First-principles data

r²SCAN+U+rVV10 gives GeMn2O5 in P-1 (remark: the magnetic order is undecided) a net spin moment of 1.00 μB per atom.
r²SCAN gives Ag2InMn in Fm-3m a net spin moment of 1.07 μB per atom.
r²SCAN gives C2CdN2 in C2/m a net spin moment of 0.00 μB per atom.
PBE gives MnCl2 (manganese(II) chloride) in Cm a net spin moment of 0.00 μB per atom.
HSEsol gives Al2BeS4 in Fd-3m a net spin moment of 0.00 μB per atom.
r²SCAN gives Al2Co in Fm-3m a net spin moment of 0.00 μB per atom.
PBE predicts that Cs5LiSb2 in P63/mmc has a net spin moment of 0.00 μB per atom.
r²SCAN predicts that Hg4Rb in Cmmm has a net spin moment of 0.00 μB per atom.
r²SCAN gives CuKTe4Y2 in Cmcm a net spin moment of 0.00 μB per atom.
PBE gives CrMnNaO4 in Imma a net spin moment of 0.00 μB per atom.
r²SCAN gives Ge2Rh3V in Pmc21 a net spin moment of 0.44 μB per atom.
r²SCAN predicts that Br6Na3Sc in P-31c has a net spin moment of 0.00 μB per atom.
HSEsol predicts that AgCuIn2Te4 in I-4 has a net spin moment of 0.00 μB per atom.
r²SCAN predicts that Ir6Mn6Os in I4/mmm has a net spin moment of 0.00 μB per atom.
PBE predicts that Ru2Sm in R-3m (remark: 4f moments left out) has a net spin moment of 0.00 μB per atom.
r²SCAN gives H2O6Si3 in P43212 a net spin moment of 0.00 μB per atom.
r²SCAN+U gives Cs5Rb2Ni2F11 in I4mm a net spin moment of 0.00 μB per atom.
r²SCAN predicts that KFeF4 (potassium tetrafluoroferrate(III)) in Cmc21 has a net spin moment of 0.00 μB per atom.
r²SCAN+U predicts that F8FeSc in Fm-3m has a net spin moment of 0.70 μB per atom.
r²SCAN predicts that Hf2Ir3Ni2Os in Cmmm has a net spin moment of 0.00 μB per atom.
r²SCAN gives Y3Si2O8Cl in Pnma a net spin moment of 0.00 μB per atom.
PBEsol gives Cr3Si-type AuV3 (remark: the magnetic order is undecided) a net spin moment of 0.15 μB per atom.
r²SCAN gives AgCaCdMg in F-43m a net spin moment of 0.00 μB per atom.
PBE gives EuPt3In2 in P6/mmm a net spin moment of 1.15 μB per atom.